[HSE] baddeleyite-type hafnium(IV) oxide, substitutional Rh on the Hf site, μ_tot(q = -4) = 1 μB, μ_tot(q = -5) = 0 μB (remark: one charge is never the lowest (negative U)): generalised configuration coordinate offset ΔQ between the -4 and -5 charge states = 5.05 amu^½ Å, max. atomic displacement, -4/-5 = 0.37 angstrom